At the r²SCAN+U+rVV10 level, molybdenum oxytribromide in P42nm shows a volume of 25 Å3/atom. At the DFT-r2SCAN level, Ba3MoSe5 in P-62m shows a volume of 28 Å3/atom. According to DFT-r2SCAN, Cu2RhO2F in R-3m has a volume of 13 Å3/atom. According to DFT-r2SCAN, Ni4Ge3Si in P21/m has a volume of 13 Å3/atom. According to DFT-r2SCAN, Sr2MgMn2P2O2 in I-4m2 has a volume of 17 Å3/atom. At the DFT-r2SCAN level, Ti2MoN4 in Cmcm shows a volume of 11 Å3/atom. According to r²SCAN+U+rVV10, LaVF7 in P21/c has a volume of 14 Å3/atom. At the DFT-r2SCAN level, Mo7B2 in Pmmm shows a volume of 14 Å3/atom. At the r²SCAN+rVV10 level, CuTaF8 in P21/m shows a volume of 14 Å3/atom. According to r²SCAN+rVV10, Mg3In2Te6 in C2 has a volume of 35 Å3/atom. At the DFT-r2SCAN level, CuGa2VN4 in Pc shows a volume of 11 Å3/atom. According to DFT-r2SCAN, PtGaSi2 in Cmcm has a volume of 18 Å3/atom. At the DFT-r2SCAN level, Mg6Ni18Ge8Si7 in Pm-3 (NM calculation) shows a volume of 13 Å3/atom. According to DFT-r2SCAN, potassium cyanide in R3m has a volume of 19 Å3/atom. According to DFT-r2SCAN, Pd3C2 in P31m has a volume of 13 Å3/atom. According to rev-vdW-DF2, Pd3Sc2S6 in C2/m has a volume of 20 Å3/atom. At the r²SCAN+rVV10 level, NbV2Se2 in I4/mmm shows a volume of 18 Å3/atom. At the r²SCAN+rVV10 level, Bi2PdHfSe6 in P21/m shows a volume of 25 Å3/atom. According to r²SCAN+U, Ta2MoO7 in Cm has a volume of 14 Å3/atom. At the DFT-r2SCAN level, LiMnTe2 in Fd-3m shows a volume of 24 Å3/atom. At the r²SCAN+U level, HfVO3 in Pnma shows a volume of 12 Å3/atom. At the r²SCAN+rVV10 level, ScNiAg3Bi3 in P3m1 shows a volume of 22 Å3/atom. At the r²SCAN+rVV10 level, AuSbTe3 in P-1 shows a volume of 29 Å3/atom. According to DFT-r2SCAN, Ag2Zn3O4 in Pna21 has a volume of 13 Å3/atom. At the DFT-r2SCAN level, HfTa4C4As in P63/mmc shows a volume of 13 Å3/atom. At the r²SCAN+rVV10 level, Fe2NbSb in P4/mmm shows a volume of 16 Å3/atom. At the DFT-r2SCAN level, La2TcC2 in Pnma shows a volume of 19 Å3/atom. At the DFT-r2SCAN level, BaLaNbO5 in P4/nmm shows a volume of 17 Å3/atom. At the DFT-r2SCAN level, Li2Nb3O3 in P2/m shows a volume of 11 Å3/atom. According to r²SCAN+rVV10, BiScSnO5 in P21/m has a volume of 13 Å3/atom. According to DFT-r2SCAN, Sr8Mo6O21 in P1 has a volume of 13 Å3/atom. At the DFT-PBEsol level, LaFeGeH in P4/nmm shows a volume of 16 Å3/atom.